Computed values

* InAl3As4 (indium aluminum arsenide) [P-43m], bromine-for-arsenic substitution, ordered alloy: DD-RSH-CAM d_min(Br–Al), q = 0 2.47 Å, off-center distance of the Br dopant, charge state 0 0.99 Å